Computed values

With GGA-PBEsol, we obtain for mullite-type Al4Bi2O9 a calculated bandgap of 2.71 eV.
Calculations on a (311) slab of L21 SnFeRu2 with r²SCAN yield a γ_surf of 2.35 J m⁻².
Calculations on TlHf21GeC14Sb13 in R3 with r²SCAN yield a shear modulus G of 30 GPa and an elastic modulus of 73 GPa.
Calculations on sulvanite (VCu3S4) with r²SCAN yield a theoretical density of 3.95 g/cm3, a decomposition energy ΔE_d (compound minus competing phases) of -122 meV/atom and a cohesion energy of 4.24 eV atom⁻¹. In the lab, VCu3S4 (P-43m) shows a density of 3.94 g/cm³ (sulvanite, calculated from cell, X-ray).
With r²SCAN, we obtain for a neutral Cu vacancy in CuCd3InS5 in P1 a net moment change per monovacancy (ΔM_vac) of 0.00 Bohr magnetons.
Calculations on Ta2Se3 in P21/m with r²SCAN yield a theoretical density of 9.77 g/cm3, a decomposition energy ΔE_d (compound minus competing phases) of 19 meV/atom, a cohesion energy of 5.55 eV atom⁻¹ and an electronic density of states at the Fermi level N(E_F) of 0.38 per eV per atom. In the lab, it shows a density of 10.04 g/cm³ (Mo2S3 type, X-ray density, X-ray diffraction).
Calculations on the (001) surface of Ir2Au4Be2Al in I4/mmm (slab: large) with RPBE yield an E_ads(H) from RPBE of 0.23 eV, an E_ads(O) from RPBE of 2.64 eV and a ΔE_H* − ΔE_O* (RPBE) of -2.40 eV.
With r2SCAN+rVV10, we obtain for ZrHf2Ge3Sb2Te in P4/nmm a theoretical density of 9.17 g/cm3, a decomposition energy ΔE_d (compound minus competing phases) of 8 meV/atom, a cohesion energy of 5.08 eV atom⁻¹ and an electronic density of states at the Fermi level N(E_F) of 0.23 per eV per atom.
With r²SCAN, we obtain for Cu2SrO2 in I41/amd a theoretical density of 5.61 g/cm3, a decomposition energy ΔE_d (compound minus competing phases) of 29 meV/atom and a cohesion energy of 4.58 eV atom⁻¹. When it is measured, the density is 5.54 g/cm³ (single crystal, X-ray density, X-ray diffraction).
Calculations on PbBi14TcAs8S12 in Cm with r2SCAN+rVV10 yield a magnetization M of 0.00 μB per atom.
With r²SCAN, we obtain for Nb2Ti6N8Te in Cmmm a magnetization M of 0.00 μB per atom.
With HSE, we obtain for InNa3O3 in P-1 a magnetization M of 0.00 μB per atom.